Ni4AgPtFe2 (P4/mmm) was studied in LDA, where its volume equals 11.7 Å³ per atom.